With LAK on r2SCAN geometries, we obtain for an O atom (bonded to 3 In; 3.03 Å from the defect) at interstitial H (charge +1; as a hydroxyl; nearest metals In at 2.5 Å, Ga at 2.5 Å, Zn at 2.5 Å, In at 2.5 Å and In at 3.0 Å) in amorphous InGaZnO4 (remark: such values missed their lab check; a learned potential made the glass) a ¹⁷O quadrupole coupling C_Q (eQV_zz/h) of 4.75 MHz.